First-principles data

- RhAg2Ru3Mo2 [#38], on the lattice of Mo2Ru3Ir2Rh: r²SCAN electron-phonon coupling constant λ 0.455, electrons' mean free path at 300 K 5.551 nm
- copper dialuminide [#10]: r²SCAN electron-phonon coupling constant λ 0.340, electrons' mean free path at 300 K 15.84 nm
- CuNiYLa [#38]: r²SCAN electron-phonon coupling constant λ 0.701, electrons' mean free path at 300 K 2.763 nm
- VTa2Si6 [#21]: r²SCAN electron-phonon coupling constant λ 0.378, electrons' mean free path at 300 K 6.740 nm
- WV4Zr [#216], on the lattice of TiV4W: r²SCAN electron-phonon coupling constant λ 0.968, electrons' mean free path at 300 K 1.528 nm
- Ru3Ir [#47]: r²SCAN electron-phonon coupling constant λ 0.684, electrons' mean free path at 300 K 5.606 nm
- NbMo2Ru [Ama2]: PBEsol (remark: doubtful) electron-phonon coupling constant λ 1.372, electrons' mean free path at 300 K 1.377 nm
- CuAuTiMg [#216], on the lattice of MgTiAuAg: PBEsol electron-phonon coupling constant λ 0.459, electrons' mean free path at 300 K 3.678 nm
- molybdenum [#229]: r²SCAN (remark: doubtful: two programs disagree under PBEsol) electron-phonon coupling constant λ 0.419 [observed: electron–phonon coupling constant 0.41 (bcc)]
- Sc4NSe3 [Cmmm]: r²SCAN electron-phonon coupling constant λ 0.367, electrons' mean free path at 300 K 4.226 nm
- ZrTiB4 [Immm]: PBEsol electron-phonon coupling constant λ 0.108, electrons' mean free path at 300 K 42.31 nm
- AlGaNAs [#160], +1.2% shear strain between [0001] and [11-20]: r²SCAN (remark: doubtful) electron-phonon coupling constant λ 0.241, electrons' mean free path at 300 K 12.62 nm